First-principles data

atomic Cl adsorbed on Si-terminated tetragonal MoSi2(112) precovered with 5.6 I per nm² (1.24 nm² cell) was studied in rev-vdW-DF2 (remark: the surface itself rearranges; the search may have missed a lower arrangement of the layer), where its nearest surface Si distance from adsorbate Cl equals 2.10 Å.

a (110)-oriented tantalum trialuminide surface (space group I4/mmm) (D0₂₂, 16.3 Å thick slab, stepped termination, 5.42 Å × 8.50 Å surface cell, Ta atom 1.27 Å below the topmost atom) was studied in r2SCAN, where its partial charge from Bader analysis equals -1.31 e and its nearest Ta–Al separation equals 2.642 Å.

cobalt (space group Fm-3m) (stretched along [100], otherwise unconstrained) was studied in PBEsol (remark: past the first instability in PBEsol), where its lateral strain normal to both the tensile axis and [010] at 45% elongation equals -7.1 % and its lateral strain normal to both the tensile axis and [010] at 47.5% elongation equals -7.3 %.

Within r²SCAN+rVV10 on rescaled rev-vdW-DF2 geometries, inward diffusion of F at the Cu(100) surface (1.7 F atoms/nm², from its most stable site on the surface to that 2.15 to 4.3 Å deep) (remark: not checked against measurements; has an imaginary mode, so a lower structure may lie near; a lower route may have been missed; the saddle leads to a state with a displaced host atom) is found to have an overall activation energy (no ZPE) of 3.36 eV.

Within transition-state theory on RPBE//r²SCAN+rVV10, the reaction O-AlCl2* + H2O2 → O-AlCl(OOH)* + HCl (co-reactant's ligand exchange; following O-H* + AlCl3 → O-AlCl2* + HCl; the grafted Al is bonded to one O and one OH of the surface) on α-cristobalite SiO2(101) surface with 4.9 single silanol groups/nm² (cell area 1.63 nm²) (remark: r2SCAN+rVV10 missed its lab check on barriers; a higher saddle may lie on the way) is found to have a log10 of the first-order rate constant in s⁻¹ for barrier crossing from the adsorbed state at 400 °C of 2.9.

Within r²SCAN+rVV10, the etch step HCl(g) → Cl (on 1 Ti) + H (on 1 O), with the surface's Ti-F formed (HCl splitting its H-Cl bond, starting over Ti and O) on fluorinated anatase TiO2(001) with 4.7 terminal F per nm² (1.28 nm² supercell) (remark: not checked against measurements; other bonds change too) is found to have a ΔE of the same dissociation (separated reactants → most stable product found, not necessarily bonded as written) of -0.75 eV.

A surface Ga atom (bonded to 3 N, and to N of the adsorbate; level with the adsorbate-free surface's top heavy atom) beside intact adsorbed SiMe3(NMe2) on pristine GaN (10-10) facet (surface coverage 1.01 nm⁻²) was studied in PBEsol ΔSCF on r²SCAN+rVV10 geometries (remark: its lab check passed, but had no case like this; its calibration, in a metal, may not carry over; at best metastable, as a reacted form is lower), where its Ga 2p3/2 BE (vs. E_vac of the adsorbate-free surface, one-point calibration to experiment) equals 1121.72 eV.

the polar Pca2₁ phase of ZrO2 with 6.25 cat.% Sr and 12.5 cat.% Nb (fully relaxed Zr26Nb4Sr2O64 supercell, one special quasi-random structure) was studied in HSE06 on r²SCAN+rVV10 geometries (remark: not checked against measurements), where its calculated electronic band gap (counting any defect levels) equals 4.6 eV.

Within ωB97M-V//r²SCAN+rVV10, the ligand transfer F* + Zn(acac)2 → acac* + ZnF(acac), which hands acac to the added Al atom (originally bonded to 5 F) on α-AlF3(01-12) with one added AlF3 unit (1.92 nm² cell) (remark: r2SCAN+rVV10 missed its lab check on barriers; a higher saddle may lie on the way; a lower path may exist; the barrier may be largely the molecule's release from another site; the products lie above the transition state; the saddle covers only part of the step) is found to have an energy barrier from the adsorbed state of 1.67 eV and an apparent activation barrier relative to the separated reactants of -0.56 eV.

Within PBEsol on r²SCAN geometries, Ti diffusion via vacancies in tungsten (space group Pm-3n) (replacing tungsten, with a tungsten-site vacancy as its partner) (remark: not checked against measurements) is found to have a migration energy along [100] of 2.81 eV, an upper bound on the migration barrier for three-dimensional diffusion of 3.10 eV, an E_saddle,max (solute hops) − E_min (solute–vacancy pair) of 0.73 eV and an impurity–vacancy binding energy (positive if attractive) of -0.06 eV.

magnesium grain-boundary diffusion along the CSL Σ5 (310)[001] symmetric tilt boundary in face-centred cubic aluminum was studied in RPBE (remark: the same calculation in r2SCAN missed its lab check), where its E_seg relative to the most stable bulk Al site (negative = bound) equals -0.49 eV.

wurtzite GaN with As on 4.17% of the anion sites (stress-free, Ga48N46As2 cell, lowest unconstrained path found for polarization reversal in 48 formula units) was studied in r²SCAN+rVV10 (remark: not checked against measurements), where its polarization switching barrier equals 116.9 meV per formula unit.